Simulation summary

formula & space group & system & theory & density of electronic states g(E) within roughly 0.4 eV on either side of the Fermi level [states/eV per atom] \\
\hline
ScIrAs & P$\bar{6}$2m, #189 & substitutional sulfur impurity at the arsenic site (S$_{As}$) (next to 6 Ir and 3 Sc), 11.1% S-doped & r2SCAN meta-GGA & 0.373 \\
Zr$_{2}$CN & P4/mmm, #123 & - & DFT (PBE) & 0.235 \\
ordered Mg$_{0.5}$Zn$_{0.5}$Ag$_{3}$ & P4/mmm, #123 & neutral silver vacancy (V$_{Ag}$) (next to 8 Ag and 4 Zn), 32-atom supercell & r2SCAN meta-GGA & 0.281 \\
eta2-AlCu & C2/m, #12 & substitutional zinc impurity at the copper site (Zn$_{Cu}$) (site 2 of 3), 20% Zn-doped & optB88-vdW & 0.233 \\
TaMoS3Se & P3m1 & - & DFT (PBEsol) & 0.350 \\
ReMo2WS8 & Imm2 & - & optB88-vdW & 0.251 \\
V$_{2}$AlC MAX phase & - & substitutional chlorine impurity at the carbon site (Cl$_{C}$), 25% Cl-doped & r2SCAN meta-GGA & 0.631 \\
PdSe2 & Pa-3 & S substituting for Se, 1 in 16 & BLYP & 0.566 \\